Calculated properties

With PET-OMat-S (machine-learned potential), we obtain for orthorhombic intermetallic Ti5Ni4Pd2Al (Imm2, no. 44) an enthalpy of formation of -0.47 eV/atom.

With PBEsol, we obtain for rhombohedral La2BiS (lanthanum bismuth sulfide) (R-3m, no. 166) an average DOS within approximately ±0.4 eV of the Fermi level of 0.472 states/eV per atom.

With BLYP, we obtain for the (10-10) surface of Li2IrSi3 (P63/mmc) (12.9 Å film) a vacuum work function of 3.39 eV.

With r²SCAN, we obtain for the (110) tetragonal Zr2AsN surface (P4/mmm, no. 123) (10.1 Å thick film) a computed VBM–CBM gap of 0.00 eV.

Calculations on a neutral P vacancy defect (next to 1 B) in orthorhombic Ga3Al2B3P8 (P222, no. 16) (32-atom supercell, referenced to the pure elements) with vdW-DF2 (remark: doubtful: it includes the strain energy of another functional's geometry) yield an E_f of 2.06 eV.

Calculations on P on the N site (next to 3 Nb and 3 V) in hexagonal Nb3V2N5 (niobium vanadium nitride) (P-6m2, no. 187) (1 in every 20 substituted) with HSE12s yield an average DOS within approximately ±0.4 eV of the Fermi level of 0.085 states/eV per atom.

With PET-OMAD-S (machine-learned potential), we obtain for In on the Ti site in monoclinic ZrTiSe4 (zirconium titanium selenide) (P2/m, no. 10) (1 in every 4 substituted) (remark: doubtful: it includes the strain energy of another functional's geometry) a ΔE_sub of 2.78 eV.

With PBEsol, we obtain for tetragonal intermetallic Ni2AgCuIn8 (P422, no. 89) a bulk modulus B of 82 GPa.

Calculations on hexagonal FrYO2 (francium yttrium oxide) (P63/mmc, no. 194) with HSE06 yield an enthalpy of formation of -2.61 eV/atom.

Calculations on monoclinic Ag2GeS3 (Cc, no. 9) with PBEsol yield a lattice parameter a of 6.700 Å, a unit-cell parameter b of 12.09 Å and a c of 6.656 Å.

With PBEsol+D3(BJ), we obtain for Bi substituting for Te in RbK2TeH (P4/mmm) (1 in 8) a net magnetic moment of the simulation cell (spin only) of 0.999 μ_B.

With PBEsol, we obtain for Lu on the Sn site in stannite Cu2CdSnS4 (1 in every 4 substituted) a computed largest gap near E_F of 0.448 eV and a computed energy gap between occupied and unoccupied states of 0.000 eV. In experiments on undoped Cu2CdSnS4 (I-42m), the optical gap is 1.37 eV.